Calculated properties

r2SCAN+D3(BJ) run on CdPSe3 (R-3) finished: heat of formation = -0.42 eV/atom
MACE-MPA-0 (machine-learned potential) run on Ba2ZrTiO6 (Fm-3m) finished: heat of formation = -3.30 eV/atom
SevenNet-0+D3(BJ) (machine-learned potential) run on InGa5P5As (P3m1) finished: B0 = 73 GPa
PBE+D3(BJ) run on NbSnS2Se2 (P3m1), bismuth dopant on a sulfur site (BiS) (next to 3 Nb), 1 in 8 finished: substitutional energy = 1.93 eV
MACE-MPA-0 (machine-learned potential) run on ordered SrHf0.5Ti0.5O3 (I4/m), neutral titanium-on-strontium antisite defect (TiSr), 30-atom cell, from the pure elements finished: formation energy = 2.57 eV
r²SCAN run on Sn3CSi20 (P3m1) (remark: doubtful: so small a gap may close between the k-points) finished: calculated E_gap = 0.10 eV
GGA-PBE run on cupric oxide (CuO) (P4_2/mmc), (101) surface plane, 10.3 Å film finished: workfunction = 5.41 eV; vs experimental value: CuO (C2/c): work function 5.34 eV (photoelectric threshold of semiconductor, surface possibly not fully clean)
GGA-PBE run on strontium fluoride (SrF2), (111) surface slab, about 10 Å thick finished: calculated min. direct gap = 6.375 eV
AM05 run on indium gallium antimonide In2GaSb3 (P3m1), (11-20) surface plane, 4.5 Å film finished: specific surface energy = 0.34 J/m2
GGA-PBE run on Ni-Pt compound NiPt (C2/m) finished: V/N = 13.4 A^3/atom
r²SCAN run on C15 HfZn2 (Fd-3m), neutral B interstitial, 24-atom cell finished: maximum change in position of a host atom = 0.556 Å
r²SCAN run on cobalt nickel silicide CoNiSi2 (Pmn2_1), (010) surface plane, 10.3 Å film finished: mean density of states in a window of roughly ±0.2 eV centred on EF = 0.648 states/eV per atom